Computed values

r²SCAN gives crystalline Ti3Pt on amorphous Al2O3 with 2 O/nm² between them (remark: a learned potential made the glass; this method failed its lab check) an effective work function of the metal on the dielectric of 3.806 eV.